{"compound": "C1 Hf1 N1 Zr1", "space_group": "P3m1, trigonal", "system": "(1,1) superlattice", "method": "r2SCAN", "theoretical VBM–CBM gap [eV]": 0.0}
{"compound": "Hf1 N4 Zr3", "space_group": "Cmmm, orthorhombic", "method": "r2SCAN", "heat of formation [eV/atom]": -2.0}
{"compound": "N4 O2 Si2 Ti1 Zr1", "space_group": "P1, triclinic", "system": "(1,1) superlattice", "method": "PBE", "heat of formation [eV/atom]": -1.7}
{"compound": "C1 Hf2 N1 Ti2", "space_group": "P2, monoclinic", "system": "(2,2) superlattice", "method": "PBEsol", "theoretical VBM–CBM gap [eV]": 0.0}
{"compound": "Mg1 O6 Si2 Zn1", "space_group": "P2/m, monoclinic", "system": "(2,2) superlattice", "method": "PBE", "volume [Å3/atom]": 10}
{"compound": "Th2SiGeTe2", "space_group": "P4/mmm", "system": "1 + 1 superlattice", "method": "HSE06", "theoretical VBM–CBM gap [eV]": 0.0}
{"compound": "Mo1 S2", "system": "nanosheet, bilayer, one layer rotated by 180°, S directly above S", "method": "PBE+D3(BJ)", "interlayer binding energy E_b of the two sheets [J/m²]": 0.339}
{"compound": "TiSnS2TeSe", "space_group": "P3m1", "system": "1 + 1 superlattice", "method": "PBE+D3(BJ)", "volume [Å3/atom]": 23}
{"compound": "Ga1 In1 Te2", "system": "nanosheet, bilayer, one layer rotated by 180°, Te directly above Te", "method": "PBE+D3(BJ)", "remark": "doubtful", "ionization potential [eV]": 5.1}
{"compound": "Hf1 Se2", "system": "nanosheet, bilayer, 180° twist, Se on top of Hf", "method": "optB86b-vdW", "electron affinity [eV]": 5.7}
{"compound": "Mn3 Pb1 Sn1 V3", "space_group": "P3m1, trigonal", "system": "(2,2) superlattice", "method": "PET-OMat-S (machine-learned potential)", "volume [Å3/atom]": 15}
{"compound": "Mn2AsP", "space_group": "Pmc21", "system": "1 + 1 superlattice", "method": "PBEsol", "DOS within ~0.4 eV of E_F [states/eV per atom]": 0.614, "spin polarization near the Fermi level [%]": -41.83, "max. atomic spin moment m_s [μB]": 1.601}
{"compound": "In2 Se1 Te1", "system": "nanosheet, bilayer, 0° twist, Se atop Te", "method": "PBE", "remark": "doubtful", "ionization potential [eV]": 5.0}
{"compound": "RuPtNi2Si2Ge2", "space_group": "P1", "system": "2 + 2 superlattice", "method": "PBEsol", "average distance from Si to its 6 nearest neighbors [Å]": 2.396}
{"compound": "Mn1 S1 Se1 Zn1", "space_group": "P3m1, trigonal", "system": "(2,2) superlattice", "method": "HSE06", "max. atomic spin moment m_s [μB]": 4.517}
{"compound": "Hf2 Mo1 N4 W1", "space_group": "P-6m2, hexagonal", "system": "(1,1) superlattice", "method": "PBEsol", "volume [Å3/atom]": 11}